[RPBE//rev-vdW-DF2] PF3* on O-precovered Ru(0001), 7.5 O nm⁻², cell cross-section 1.59 nm^2 (remark: the same calculation in rev-vdW-DF2 missed its lab check on clean surfaces): adsorption energy (negative if bound) = -0.85 eV
[PBEsol + Landauer transport] S substituting for Ru at the Σ9 (221)[1-10] symmetric tilt grain boundary in CsCl-type RuAl, 3.75 solute atoms per nm² (remark: the same calculation in r2SCAN missed its lab check on pure metals' clean boundaries; the solute changed the boundary's structure; may not be converged): specific resistance added to the clean boundary's = 0.806 fΩ m², specific resistance = 1.63 fΩ m², mean electron reflection probability = 69.2 %, Landauer conductance per area = 0.4255 ×10¹⁵ S/m²
[LDA] rutile cell of 16 TiO2 formula units with substitution of 1 La for Ti and 1 F for O, energetically preferred among the configurations studied, no residual stress, space group No. 8 (Cm), a ≤ b (ideal rutile host axes), monodomain at 0 K with strain held fixed (remark: the same calculation in r2SCAN+rVV10 missed its lab check; the rutile cell is partly reconstructed; the rutile cell can't hold a distortion that may lower it; the cell is polar, so this may be a frozen ferroelectric's response; undoped rutile TiO2 comes out much too soft): lowest principal static permittivity = 57.7, middle principal static permittivity = 167, highest principal static permittivity = 221
[LC-ωPBE-D3(BJ)/SMD//B3LYP-D4] aqueous-phase reaction with reactants H3PO4 + Si(OH)3(OBF(OH)) and products P(O)(OH)2(OBF(OH)) + Si(OH)4, pure water as a continuum only, non-dissociated solutes at 1 mol/L (remark: checked against only a few measurements): Gibbs energy of reaction at 25 °C = 8.1 kJ/mol
[transition-state theory with Eckart tunneling on PBE0-D3(BJ)//ωB97X-D3(BJ)] the gas-phase protolysis Rh(CH2CHCHCH2)Cp + HCOOH → Rh(CH2CHCHCH2)(HCOO) + CpH (remark: the same calculation in ωB97M-V missed its lab check on rates): log10 of the rate constant in cm³ molecule⁻¹ s⁻¹ (100 °C, high-pressure limit) = -29.9, log10 of the rate constant in cm³ molecule⁻¹ s⁻¹ (200 °C, high-pressure limit) = -26.7, log10 of the rate constant in cm³ molecule⁻¹ s⁻¹ (300 °C, high-pressure limit) = -24.6, log10 of the rate constant in cm³ molecule⁻¹ s⁻¹ (400 °C, high-pressure limit) = -23.0
[HSE06-D3(BJ)//r²SCAN+rVV10] amorphous MoO3, OH coverage 4.1 nm⁻² (native MoOx model), reaction O-H* + Si(nPr)(OMe)3 → O-Si(nPr)(OMe)2* + MeOH (Si(nPr)(OMe)3 = trimethoxy(propyl)silane), simulation cell cross-section 1.46 nm² (remark: r2SCAN+rVV10 missed its lab check on barriers; a lower path may exist; one patch of a glass that a learned potential made): activation barrier (from the adsorbed state) = 0.91 eV, transition-state energy (relative to the separated reactants) = -0.18 eV
[scalar-relativistic r²SCAN] single gas-phase pair of neutral Cr and Br atoms, state: lowest found, ratio: interaction energy / unscreened nuclear repulsion energy (remark: not checked against measurements): screening function (0.25 Å apart) = 0.183, screening function (0.3 Å apart) = 0.144, screening function (0.35 Å apart) = 0.116, screening function (0.4 Å apart) = 0.0900, screening function (0.45 Å apart) = 0.0709, screening function (0.5 Å apart) = 0.0570
[r²SCAN] a-InGaZnO4 (cooling rate 270 K/ps), O atom (bonded to 3 In and 1 Ga; 3.43 Å from the defect) at interstitial H (charge +1; as a hydroxyl; nearest metals Zn at 2.4 Å, Zn at 2.5 Å, Zn at 2.6 Å, Ga at 2.6 Å and In at 2.6 Å) (remark: such values missed their lab check; a learned potential made the glass): quadrupole coupling C_Q of ¹⁷O = 1.63 MHz, field-gradient asymmetry η = 0.36